DFT results

The (0001) face of trigonal V2Mn3Ga (P-3m1, trigonal) was studied in r²SCAN, where its surface formation energy equals 2.1 J/m².

trigonal BaAg2MnV2O8 (P-3, trigonal) was studied in r²SCAN+U, where its bulk modulus B equals 88 GPa.

Within r²SCAN, monoclinic BaMo2O4(AsO4)2 (P21/c, monoclinic) is found to have an elastic shear modulus of 32 GPa and a modulus of elasticity of 80 GPa.

hexagonal AgScO2 (P63/mmc, hexagonal) was studied in a model fitted to full electron-phonon transport (PBEsol, on bands fitted to HSE06's), where its optimised power factor S²σ for hole doping (directional mean, model calibrated on full matrix elements) equals 12 μW/(cm K²).

Within r²SCAN+rVV10, the (10-1) face of monoclinic Sn6Te5 (C2/m, monoclinic) is found to have a surface formation energy of 0.2 J/m².

Within HSE06, Ti2SnO6 (P-31m) is found to have a calculated energy gap of 3.5 eV.

Within r²SCAN, A15 V3Ir is found to have a total magnetic moment per atom of 0.0 Bohr magnetons per atom.

monoclinic BaSrLuBiO6 (P21, monoclinic) was studied in HSE06, where its volume equals 15 Å³ per atom.

Within r²SCAN+rVV10, MgHg3Te4 (P-43m) is found to have a static dielectric constant ε0 of 18.

Within r²SCAN, SrLa5In6 (Immm) is found to have a volumetric mass density of 6.51 g cm⁻³, a decomposition energy (negative if stable) of 27 meV/atom, a crystal binding energy relative to isolated atoms of 3.60 eV per atom and a density of states at the Fermi level of 0.59 per eV per atom.

trigonal SrSi4O9 (P321, trigonal) was studied in r²SCAN, where its volumetric mass density equals 3.62 g cm⁻³, its decomposition energy (negative if stable) equals 49 meV/atom and its crystal binding energy relative to isolated atoms equals 6.35 eV per atom.

K2TiO3 (Cmcm) was studied in HSE06, where its calculated energy gap equals 5.3 eV.

rhombohedral ordered Bi2Te1.5Se1.5 (R3m, rhombohedral) was studied in Boltzmann equation in r²SCAN+rVV10, where its off-diagonal share of the lattice thermal conductivity at 300 K from r2SCAN Boltzmann transport equals 10.28 %, its r2SCAN BTE mode-averaged phonon linewidth normalized by frequency at 300 K equals 3.35 % and its average lattice thermal conductivity at 300 K from the Boltzmann transport equation with r2SCAN equals 1.58 W/(m K).

The (30-31) face of hexagonal YGa3 (P63/mmc, hexagonal) was studied in r²SCAN, where its work function Φ equals 4.2 eV.

Within r²SCAN, rock-salt potassium bromide is found to have an ε_elec from r2SCAN of 2.48. In the lab, it shows an electronic permittivity of 2.33 (NaCl type).

orthorhombic ZnAlPS (Pmm2, orthorhombic) was studied in r²SCAN+rVV10, where its volumetric mass density equals 3.25 g cm⁻³, its decomposition energy (negative if stable) equals 37 meV/atom and its crystal binding energy relative to isolated atoms equals 3.83 eV per atom.